First-principles data

1. CoTl electrode on a-ZrO2: r2SCAN (remark: a learned potential made the glass) work function of the parted electrode 3.69 eV, unrelaxed work of separation 0.291 J/m²